According to HSE06 hybrid DFT, the point defect Cu_Cd in BaCdOSe (#186) (on 1 of 8 sublattice sites) has a calculated maximum bandgap in the neighbourhood of the Fermi energy of 1.102 eV, a total spin moment per cell of 1 μB and a largest local magnetic moment (spin contribution) of 0.578 μB.

At the HSE06 hybrid DFT level, the point defect Se_O (next to 4 In) in ordered In1.5Al0.5O3 (#187) (on 1 of 18 sublattice sites) shows a calculated maximum bandgap in the neighbourhood of the Fermi energy of 1.866 eV and a calculated HOMO-LUMO gap of 1.866 eV.

According to B3PW91, In2GaAs3 (#4) has a calculated maximum bandgap in the neighbourhood of the Fermi energy of 0.868 eV and a calculated HOMO-LUMO gap of 0.868 eV.

As measured, undoped TiO2 (anatase, I41/amd) has a band gap of 3.2 eV (bulk). According to HSE06 hybrid DFT, K substituting for Ti in anatase TiO2 (I41/amd) (1 in 10) (remark: doubtful) has a calculated maximum bandgap in the neighbourhood of the Fermi energy of 1.634 eV.

At the r2SCAN meta-GGA level, Ba2AlTaO6 (#166) shows a calculated maximum bandgap in the neighbourhood of the Fermi energy of 3.834 eV and a calculated HOMO-LUMO gap of 3.834 eV.

According to rSCAN, a neutral Cs-on-K antisite (site 1 of 2) in CsK2YI6 (R3) (30-atom cell) has a calculated maximum bandgap in the neighbourhood of the Fermi energy of 3.847 eV and a calculated HOMO-LUMO gap of 3.847 eV.

According to HSE06 hybrid DFT, Ga2Al2PAs3 (#8) has a calculated maximum bandgap in the neighbourhood of the Fermi energy of 1.996 eV and a calculated HOMO-LUMO gap of 1.996 eV.

At the HSE06+D3(BJ) level, the point defect I_S (site 1 of 4) in SeS2 (#1) (dopant: I, 12.5%) (remark: doubtful: the cells may differ in a second way, such as a distortion that only some of them made, so their differences needn't come from the stated change) shows a calculated maximum bandgap in the neighbourhood of the Fermi energy of 0.278 eV and a calculated HOMO-LUMO gap of 0.000 eV.